compound, symmetry, case, method, calculated band gap E_g [eV]
orthorhombic ZrSi3C2Ge2, Cmm2, under 5 GPa, DFT-r2SCAN, 0.00